Calculated properties

We ran RPBE on a lone Pb ad-atom on Al(100) (remark: the same calculation in r2SCAN+rVV10 missed its lab check on metal adatoms) and found that its Ead, free-atom reference (negative for exothermic adsorption) is -3.093 eV.

When a Cl atom (bonded to Mo, and to Zr of the surface; Cl-Mo 2.59 Å, Cl-surface Zr 2.68 Å) of intact adsorbed MoOCl4 on clean monoclinic ZrO2(-111) slab (0.75 nm⁻² coverage) is calculated with r2SCAN+rVV10 (remark: partly dissociated, with a bond stretched by over 18%), the height relative to the topmost heavy atom of the surface before adsorption is 1.3 Å.

We ran r2SCAN on the complex formed by O-site S and Hf-site Ti in monoclinic HfO2 (P2_1/c, monoclinic) (charge 0, on the O site with 4 Hf at 2.14 to 2.25 Å, atom: Ti with 5 O at 1.82 to 2.48 Å and 1 S at 2.29 Å, part of the defect) and found that its ground-state Bader charge of Ti is 2.21 e.

When the band of the rock of CH3 bonded to Mo and Si (the 3rd highest in wavenumber of 3 such; one mode per cell) at the reacting site after the step SiMe3(NMe2) → SiMe3* + NMe2* on bare Mo(110) (1.1 nm² cell) is calculated with r2SCAN+rVV10 (remark: not checked against measurements; the product may have lower forms), the IR intensity per cell with the field normal to the surface is 0.0 km/mol.

We ran ωB97M-V//ωB97X-D3(BJ) on the gas-phase abstraction Cu(iPr-amd) + O → Cu(CH3CH(CH3)NC(CH3)NC(CH3)CH3) + OH (iPr-amd: N,N'-diisopropylacetamidinate) and found that its ratio of the Eckart tunneling-corrected to the uncorrected rate constant for the highest TS at 100 °C is 1, its ratio of the Eckart tunneling-corrected to the uncorrected rate constant for the highest TS at 200 °C is 1, its ratio of the Eckart tunneling-corrected to the uncorrected rate constant for the highest TS at 300 °C is 1 and its ratio of the Eckart tunneling-corrected to the uncorrected rate constant for the highest TS at 400 °C is 1.

We ran PBE0-D3(BJ)/SMD//B3LYP-D4 with no outer waters on the aqueous conversion of [Mg(C4H3O6)(H2O)4]⁻ (octahedral, singlet, ligand bound by 1 alcohol O and 1 alcohol OH, protonated at coordinated alcohol O) to [Mg(C4H3O6)(H2O)3]⁻ (octahedral, singlet, ligand bound by 1 alcohol O, 1 alcohol OH and 1 carboxyl O, protonated at coordinated alcohol O) (balanced by liquid water; ligand, in any protonation state: L-tartrate) (remark: not checked against measurements) and found that its standard Gibbs free energy change at 25 °C is -4.8 kJ/mol.

When Rh deposition on an Rh(100) substrate by thermal ALD with sequential exposures to Rh(CH2CHCH2)3 and then O2 (doses: 10 Pa for 2 s then 100 Pa for 10 s, with 5 s purges) is calculated with a mean-field microkinetic model on optB88-vdW//rev-vdW-DF2 (worse than guessing on published processes) (remark: this model missed its lab check; the precursor already loosens a ligand as it lands; the model has no sink for the precursor's carbon, so any that stays limits growth; saturation is unsure, as dense layers rebuild the surface; self-limited growth), the net Rh deposition per ALD cycle at 100 °C is 1.8 atoms/nm², the net Rh deposition per ALD cycle at 200 °C is 2.0 atoms/nm², the net Rh deposition per ALD cycle at 300 °C is 1.9 atoms/nm² and the net Rh deposition per ALD cycle at 400 °C is 1.8 atoms/nm².

When Re at an interstitial site in c-Si (charge 0, spin 1/2, about D2 symmetry, nucleus: Si with 4 Si at 2.35 to 2.39 Å and 1 Re at 2.72 Å, 2.72 Å from the atom with the most spin, mean of 2 alike, the lower in axial coupling's size of 2 such) is calculated with DD-PBE0 on HSE06 geometries, the Voronoi atomic spin population ρ is 0.008 electrons.

We ran HSE06 on B on Si's site next to Mg on Si's site in α-quartz SiO2 (P3221) (in its lowest form at each charge) (remark: not checked against measurements) and found that its acceptor ionization energy (0/-1) is 3.14 eV, its pressure coefficient of the energy separation from the VBM up to the (0/-1) level is 119 meV/GPa and its linear pressure coefficient of E_CBM − ε(0/-1) is -14 meV/GPa.

We ran ωB97M-V//ωB97X-D3(BJ) on the gas-phase protolysis of the titanium complex Ti(N(CH3)2)4 by H2O2 to give Ti(N(CH3)2)3(OOH) + HN(CH3)2 (remark: this method missed its lab check on activation energies; part of the path wasn't followed, so the barrier may be higher) and found that its enthalpy of activation at 298 K (singlet pathway, from separated reactants) is -24.8 kJ/mol.

We ran transition-state theory on HSE06-D3(BJ)//r2SCAN+rVV10 on the reaction NH2* + MeOH → OMe* + NH3 (surface group's replacement) on GaN(10-10), with one NH2 on each top Ga and one H on each top N (0.99 nm² cell) (remark: not checked against measurements) and found that its log10(k/s⁻¹) from the adsorbed state at 300 °C is 2.2 and its log10(k/s⁻¹) from the adsorbed state at 400 °C is 3.6.

We ran optB88-vdW//rev-vdW-DF2 on SiH2Cl2* dissociation to SiHCl2* + H* on the (112) face of Si-terminated tetragonal WSi2 carrying 9.6 CO per nm² (1.24 nm² surface supercell) (remark: the same calculation in rev-vdW-DF2 missed its lab check on clean surfaces' barriers; the layer has a lower arrangement that the search missed; the surface itself rearranges; counts from the reactant's rearranged layer; the top may be too high, as its layer is in a higher form than the reactant's; the search may have missed a lower arrangement of the layer; may include a further rebuilding of the surface; the layer is metastable; only an estimate, as no saddle converged) and found that its ETS relative to the gas-phase reactant is 1.61 eV.